## hexagonal Ni3Ge2 (P63/m)
DFT-r2SCAN results
net magnetic moment: 0.00 μB per atom

## monoclinic AlAu3Pt5 (C2/m)
DFT-r2SCAN results
net magnetic moment: 0.00 μB per atom

## tetragonal ordered BeGe0.5Si0.5N2 (I-4)
DFT-r2SCAN results
shear modulus: 170 GPa
Young's modulus: 407 GPa

## trigonal Nb2RhBa2TlO9 (P-3m1)
DFT-r2SCAN results
net magnetic moment: 0.00 μB per atom